Formula, Symmetry, Functional, Result
LaIrIn2Te, P4/mmm, r²SCAN+rVV10, mean Bader charge on lanthanum atoms 1.57 e; mean Bader charge on iridium atoms -1.47 e; mean Bader charge on indium atoms 0.52 e; mean Bader charge on tellurium atoms -1.15 e
Ru2Rh6Pt, C2/m, r²SCAN, mean Bader charge on ruthenium atoms 0.27 e; mean Bader charge on rhodium atoms -0.02 e; mean Bader charge on platinum atoms -0.39 e
WSi2O6, "C2/c, #15", r²SCAN+U, mean Bader charge on tungsten atoms 2.58 e; mean Bader charge on silicon atoms 3.35 e; mean Bader charge on oxygen atoms -1.55 e
NiIrSe4, C2/m, r²SCAN+rVV10, mean Bader charge on nickel atoms 0.49 e; mean Bader charge on iridium atoms 0.24 e; mean Bader charge on selenium atoms -0.18 e
CoNi14Pd, "Amm2, #38", r²SCAN, mean Bader charge on cobalt atoms 0.26 e; mean Bader charge on nickel atoms 0.01 e; mean Bader charge on palladium atoms -0.43 e
Lu2O3, "Ia-3, #206", r²SCAN, mean Bader charge on lutetium atoms 2.18 e; mean Bader charge on oxygen atoms -1.45 e
CsFeF4, "Pmma, #51", r²SCAN+U, mean Bader charge on cesium atoms 0.93 e; mean Bader charge on iron atoms 2.15 e; mean Bader charge on fluorine atoms -0.77 e
C18H13BrN2O2, "Pc, #7", r²SCAN+rVV10, mean Bader charge on carbon atoms 0.13 e; mean Bader charge on hydrogen atoms 0.14 e; mean Bader charge on oxygen atoms -1.23 e; mean Bader charge on nitrogen atoms -0.86 e; mean Bader charge on bromine atoms -0.10 e
C6H13Cl2Fe2NO11, Cc, r²SCAN+U+rVV10, mean Bader charge on nitrogen atoms -1.15 e; mean Bader charge on hydrogen atoms 0.37 e; mean Bader charge on iron atoms 1.92 e; mean Bader charge on carbon atoms 1.21 e; mean Bader charge on oxygen atoms -1.23 e; mean Bader charge on chlorine atoms -0.65 e
Ac2Al2Ge, "Cmcm, #63", r²SCAN, mean Bader charge on actinium atoms 1.39 e; mean Bader charge on aluminum atoms -0.34 e; mean Bader charge on germanium atoms -2.10 e
FrKSnS3, "C2/m, #12", r²SCAN+rVV10, mean Bader charge on francium atoms 0.82 e; mean Bader charge on potassium atoms 0.84 e; mean Bader charge on tin atoms 1.55 e; mean Bader charge on sulfur atoms -1.07 e
YScMg2Au4, "R-3m, #166", r²SCAN, mean Bader charge on yttrium atoms 1.77 e; mean Bader charge on scandium atoms 1.67 e; mean Bader charge on magnesium atoms 1.58 e; mean Bader charge on gold atoms -1.65 e